Calculated properties

Within r2SCAN+rVV10, a disordered solid solution of Cu0.067Pb0.933S (Fm-3m) (remark: The cell didn't keep the structure that is given, since its atoms moved up to 1.3 Å from their sites, so its values are those of a distorted form) is found to have a mixing energy of 28.8 meV per atom, a mixing enthalpy interaction parameter of 0.926 eV per shared site, a net magnetic spin moment μ_spin of 0.00 μ_B/atom, a crystal density of 7.40 g cm⁻³ and a departure of the cell volume from Vegard's law (positive if larger) of 2.1 %.

Within r2SCAN+U, a disordered solid solution of In2V0.125Ti0.875O5 (Pnma) is found to have a mixing energy of 0.1 meV per atom, a mixing enthalpy interaction parameter of 0.006 eV per shared site, a net magnetic spin moment μ_spin of 0.02 μ_B/atom, a crystal density of 6.25 g cm⁻³ and a departure of the cell volume from Vegard's law (positive if larger) of 0.0 %.